Calculated properties

Na2CaH4 in Cmmm, gap: G0W0, wavelength: 589, thickness: 500 | r2SCAN with independent particles and G0W0's gap, at long wavelengths | zero-frequency IPA refractive index n(0): 1.62 | Δn(ω→0) in the IPA: 0.038
SrCrO2 in P4/mmm, gap: own, wavelength: 589, thickness: 500 | r2SCAN+U+rVV10 with independent particles and r2SCAN+U+rVV10's gap, at long wavelengths | zero-frequency IPA refractive index n(0): 2.37 | Δn(ω→0) in the IPA: 0.259
NaLaW2O8 in I-4, gap: HSE06, wavelength: 589, thickness: 500 | r2SCAN with independent particles and HSE06's gap, at long wavelengths | zero-frequency IPA refractive index n(0): 1.97 | Δn(ω→0) in the IPA: 0.036; vs experiment: NaLaW2O8 (I41/a): refractive index = 1.95 (single crystal, approximate, 1% Nd-doped laser crystal)
DyLuS3 in R3, gap: HSE06, wavelength: 589, thickness: 500 | PBE with independent particles and HSE06's gap, at long wavelengths | zero-frequency IPA refractive index n(0): 2.41 | Δn(ω→0) in the IPA: 0.060